Calculated properties

Compound; Space group; Case; Method; Remark; Theoretical E_gap [eV]; measured
SnTiO4; No. 30; -; GW (G0W0@PBE); -; 4.2; -
rutile hafnium oxide; -; -; GW (G0W0@PBE); -; 5.5; HfO2 (amorphous): band gap = 5.7 eV (electron energy loss spectroscopy)
Hf2AlLiO6; No. 123; -; WC; -; 0.0; -
ordered Ti0.5Hf0.5O2; No. 51; -; HSEsol; -; 5.3; Ti0.5Hf0.5O2 (orthorhombic, Pbcn): optical gap = 3.42 eV (nanostructure, nanocrystalline sputtered film, allowed indirect transition, optical transmission)
AlB2P3; No. 63; P = 2 GPa; rev-vdW-DF2; doubtful: the gap is so narrow that the bands may be crossed or inverted; 0.0; -
cubic sodium thioantimonate; -; P = 0.5 GPa; GGA-PBE; -; 2.0; -
Bi4O4SeTe; No. 12; -; WC; -; 0.0; -
TiZrHf2O8; No. 121; -; GGA-PBEsol; -; 3.4; -